Task: estimate the DFT (LDA) result for a (11-20)-oriented film of sodium yttrium fluoride (film thickness ~8 Å, {110}-oriented with respect to the parent cubic axes, Tl in place of the outermost Y).
Answer: valence band maximum below the vacuum level 8.09 eV

Task: estimate the r2SCAN+D3(BJ) result for a Sc atom occupying a Zr lattice site (site 1 of 2) in Hf3Zr2S5Te5 (P3m1, trigonal) (Sc doping level: 16.7%).
Answer: lattice parameter along the a axis 3.787 angstrom, length of lattice vector c 31.85 angstrom, mean distance between the dopant and its 3 nearest neighbours 2.552 angstrom and relative change in mean atomic volume -0.124 %

Q: What does PET-OMAD-S (machine-learned potential) give for Al2GaSb3 (Cc)?
A: The average volume per atom is 28.9 Å³/atom.

Task: estimate the DFT-HSE06 result for a (100)-oriented surface of LiBeAs (P4/nmm, tetragonal) (3.7-Å-thick slab).
Answer: theoretical min. direct gap 2.073 eV

Q: What does DFT-PBEsol give for the (110) surface of Mn2Fe2Co (C2/m) (11.1 Å film)?
A: The specific surface energy is 3.17 J m⁻².

Task: estimate the rev-vdW-DF2 result for TaAsCl (R3m, rhombohedral).
Answer: theoretical electronic band gap 0.00 eV

Q: What does DFT-r2SCAN give for Ta3Nb2N5 (Amm2, orthorhombic)?
A: The lattice parameter along the a axis is 2.881 angstrom, the lattice parameter b is 2.943 angstrom and the length of lattice vector c is 25.50 angstrom.

Task: estimate the DFT-PBE result for a (100)-oriented surface of SnGeO4 (I-4m2, tetragonal) (3.9-Å-thick slab).
Answer: valence band maximum below the vacuum level 7.64 eV